Simulation summary

BaHg2 (#191)
functional: r2SCAN
density of states at the Fermi level with spin-orbit coupling: 0.83 per eV per atom

SrNi4Bi12 (#204)
functional: r2SCAN+rVV10
unscreened Drude plasma energy: 3.67 eV
lowest plasmon energy: 14.74 eV
−ε_1/ε_2 at 633 nm: 0.33
total solar absorptance of an opaque surface: 33 %
VLT (10 nm film): 19 %
average interband dielectric loss factor ε″ over the 800–2500 nm band: 51

RbMnCl2F (P4/mmm)
functional: r2SCAN+U
rubidium 4p occupation number per atom: 6.0
centre of gravity of the occupied Rb 4p states with respect to the top of the valence band: -9.00 eV
manganese 3d occupation number per atom: 5.2
centre of gravity of the occupied Mn 3d states with respect to the top of the valence band: -2.12 eV
chlorine 3p occupation number per atom: 5.7
centre of gravity of the occupied Cl 3p states with respect to the top of the valence band: -1.92 eV

La4N2S (C2/m)
functional: r2SCAN
reflectance dip wavelength: 490 nm
reflectance at the local minimum of the reflection spectrum: 16 %

AuAlCr4S8 (#216)
functional: r2SCAN shifted to the HSE06 gap
direct absorption coefficient at 589 nm: 1.8 per μm
η_max of an ideal 0.5 μm thick solar cell (direct transitions only): 20.9 %

CoOCl2 (#71)
functional: r2SCAN+U+rVV10
volume: 17.5 Å^3/atom

C18H30Ag6N4O18S2 (#2)
functional: r2SCAN+rVV10
first-neighbor distance r(O–H): 0.97 Å
first-neighbor distance r(N–H): 1.02 Å
first-neighbor distance r(C–H): 1.08 Å
first-neighbor distance r(C–O): 1.24 Å
first-neighbor distance r(C–C): 1.37 Å
first-neighbor distance r(O–S): 1.46 Å

TiWB3 (#63)
functional: r2SCAN
single-crystal elastic constant C11: 509 GPa
single-crystal elastic constant C12: 186 GPa
single-crystal elastic constant C13: 151 GPa
single-crystal elastic constant C22: 644 GPa
single-crystal elastic constant C23: 136 GPa
single-crystal elastic constant C33: 661 GPa

AcInSe3 (#12)
functional: r2SCAN+rVV10
first-neighbor distance r(In–Se): 2.55 Å
first-neighbor distance r(Ac–Se): 3.17 Å

Pd4Ag7Au (#2)
functional: r2SCAN
palladium 4d occupation number per atom: 9.5
DOS-weighted average of E − E_F over occupied Pd 4d states: -2.08 eV
silver 4d occupation number per atom: 9.9
DOS-weighted average of E − E_F over occupied Ag 4d states: -4.52 eV
gold 5d occupation number per atom: 9.8
DOS-weighted average of E − E_F over occupied Au 5d states: -4.33 eV

Ca2Rh4PtB4 (#69)
functional: r2SCAN
single-crystal elastic constant C11: 352 GPa
single-crystal elastic constant C12: 93.3 GPa
single-crystal elastic constant C13: 96.9 GPa
single-crystal elastic constant C22: 258 GPa
single-crystal elastic constant C23: 125 GPa
single-crystal elastic constant C33: 374 GPa

Ta3MnFe2 (#65)
functional: r2SCAN
density of states at the Fermi level with spin-orbit coupling: 0.54 per eV per atom
binding energy per atom relative to free atoms (SOC included): 5.91 eV/atom